{"compound": "an O vacancy near the interface of Al2O3 on Ge(001)", "system": "3.5 Å into the amorphous Al2O3 from interface 1, the upper (001) face of Ge against Al2O3, at a site bonded to 3 Al", "method": "HSE", "remark": "one site in one model; includes a wider rearrangement of the stack; not converged with the cell's size; a lower structure may be missing; this method missed its lab check", "U_eff = E(q+1) + E(q−1) − 2E(q) at q = +1 [eV]": -1.80}
{"compound": "substitutional N at the O site in a-InGaZnO with In:Ga:Zn = 2:1:1", "system": "4-fold O site, pre-defect distances 1.91/1.95 Å to Zn and 2.18/2.28 Å to In", "method": "HSE06 (relaxed in HSE06)", "remark": "a learned potential made the glass; not checked against measurements, and a related check on crystals missed; one site in one model", "effective correlation energy U_eff [eV]": 0.23}
{"compound": "interstitial O in amorphous In-Ga-Zn oxide (In:Ga:Zn = 5:1:6)", "system": "at a site where it rests at charge 0 as a peroxide ion, with O bonded to Ga at 1.88 Å, Zn at 1.98 Å, and O bonded to Zn at 1.98 Å, Zn at 2.01 Å", "method": "HSE", "remark": "a learned potential made the glass; not checked against measurements, and a related check on crystals missed; a single hole may be bound too weakly; one site in one model; includes a lasting rearrangement of the glass", "effective correlation energy U_eff [eV]": -0.93}
{"compound": "O_i defect in amorphous In-Ga oxide, cation ratio In:Ga = 1:5", "system": "at a site where it rests at charge 0 as a peroxide ion, with O bonded to Ga at 1.88 Å, In at 2.13 Å, and O bonded to Ga at 1.86 Å", "method": "HISS", "remark": "a learned potential made the glass; not checked against measurements, and a related check on crystals missed; a single hole may be bound too weakly; one site in one model; includes a lasting rearrangement of the glass", "effective correlation energy U_eff [eV]": -0.77}
{"compound": "interstitial O in amorphous In-Ga-Zn-O with an In:Ga:Zn atomic ratio of 3:2:1", "system": "at a site where it rests at charge 0 as a peroxide ion, with O bonded to Zn at 2.10 Å, In at 2.13 Å, In at 2.37 Å, and O bonded to Ga at 2.08 Å, In at 2.27 Å, In at 2.58 Å", "method": "HISS", "remark": "a learned potential made the glass; not checked against measurements, and a related check on crystals missed; a single hole may be bound too weakly; one site in one model", "effective correlation energy U_eff [eV]": -1.29}
{"compound": "H interstitial near where Al2O3 meets the (0001) face of Al0.25Ga0.75N", "system": "4.6 Å into the Al0.25Ga0.75N from interface 1, the Ga face, (0001), of Al0.25Ga0.75N against Al2O3, bonded to 1 N at charge +1, bonded to 1 Al + 2 Ga at charge -1", "method": "HSE", "remark": "one site in one model; the H stays a proton, with its electrons on the stack's own atoms; its depth differs with its charge; this method missed its lab check", "U_eff = E(q+1) + E(q−1) − 2E(q) at q = 0 [eV]": -1.68}
{"compound": "(O2)_i in low-density a-InGaZnO4 (ρ = 5.24 g cm⁻³)", "system": "void-adjacent site whose q = 0 configuration is triplet O2 with neither O metal-bound", "method": "r²SCAN", "remark": "a learned potential made the glass; not checked against measurements, and a related check on crystals missed; one site in one model", "effective correlation energy U_eff [eV]": 0.02}
{"compound": "an interstitial O2 molecule in amorphous In-Ga-Zn oxide (In:Ga:Zn = 5:1:3)", "system": "at a site beside a void where it rests at charge 0 as a triplet O2 molecule, with O bonded to no metal, and O bonded to In at 2.59 Å", "method": "DD-PBE0", "remark": "a learned potential made the glass; not checked against measurements, and a related check on crystals missed; one site in one model", "effective correlation energy U_eff [eV]": 0.59}